Crystal  Case  Theory  Remark  Initial-state part of the Co 2p3/2 shift (relative to Co bonded to 5 C and Co in gaseous CCTBA) [eV]
fluorinated monoclinic HfO2(-111) surface (18.3 F/nm²)  Co atom (bonded to 5 C and Co; one of 2 alike) of intact adsorbed dicobalt hexacarbonyl tert-butylacetylene, coverage 0.76 per nm²  r2SCAN ΔSCF on r2SCAN+rVV10 geometries  not checked against measurements; the surface is metastable, as it has a lower form; a bond of the surface opens; less sure for a transition metal in a compound  0.80